Calculated properties

Crystal  Symmetry  System  Theory  Cell volume per atom [Å³/atom]
Cu2HgPbSe2Te2  C2  -3% uniaxial strain along [001]  DFT-r2SCAN  28.1